First-principles data

At the harmonic transition-state theory on r2SCAN+rVV10//rev-vdW-DF2 level, the reaction cyclo[CCH(O)CH2CH2CCHCHCH2]* + O* → cyclo[CCH(O)CH2CH2CCHCHCH]* + OH* on Rh(100) (remark: the same calculation in rev-vdW-DF2 missed its lab check on barriers) shows a log₁₀(k$_{1}$/s⁻¹), forward step, per site with θ = 1 for each adsorbed reactant, T = 200 °C of 1.5, a log₁₀(k$_{1}$/s⁻¹), forward step, per site with θ = 1 for each adsorbed reactant, T = 300 °C of 3.5, a log₁₀(k$_{1}$/s⁻¹), forward step, per site with θ = 1 for each adsorbed reactant, T = 400 °C of 4.9 and a common logarithm of the rate constant of the back reaction in s⁻¹ per site, at 300 °C and unit coverages of 0.6.